{"formula": "Ta2Cu3Ga", "sg": "P2/m", "xc": "r²SCAN", "density of states within about 0.4 eV of the Fermi level [states/eV per atom]": 0.709}
{"formula": "Lu4Te2SeS", "sg": "P2/m", "xc": "HSE", "density of states within about 0.4 eV of the Fermi level [states/eV per atom]": 0.312, "shear modulus (Hill average) [GPa]": 33.67, "Young's modulus (Hill average) [GPa]": 88.43, "Poisson's ratio (Hill average)": 0.313, "longitudinal speed of sound in a polycrystal [km/s]": 3.671, "transverse speed of sound in a polycrystal [km/s]": 1.914}
{"formula": "Ni2Al3", "sg": "I4/mmm", "xc": "r²SCAN", "volume [Å³ per atom]": 12.5}
{"formula": "GaTi6Si", "sg": "P-6m2", "case": "neutral Ti vacancy (VTi) (site 2 of 2), 24-atom cell, μ_i = μ_i(pure element)", "xc": "LAK", "remark": "doubtful: it includes the strain energy of another functional's geometry", "formation energy [eV]": 1.62}
{"formula": "AlFe(010) slab", "sg": "Imma", "case": "slab thickness = 8.0 Å", "xc": "r²SCAN", "density of states within about 0.2 eV of the Fermi level [states/eV per atom]": 0.542, "spin polarisation near the Fermi level [%]": -38.73, "largest spin moment on one atom [μB]": 2.794}
{"formula": "NbZrCN", "sg": "P3m1", "xc": "r²SCAN", "lattice constant a [Å]": 3.140, "lattice constant c [Å]": 5.464}
{"formula": "AlCsSe2(001) slab", "sg": "C2/c", "case": "slab thickness = 11.1 Å", "xc": "HSE", "calculated smallest direct gap [eV]": 3.510}
{"formula": "NbZrHf2N4", "sg": "Pmm2", "case": "Ru incorporated on the Nb sublattice (RuNb), substitution level 1/4", "xc": "HSE", "density of states within about 0.4 eV of the Fermi level [states/eV per atom]": 0.234}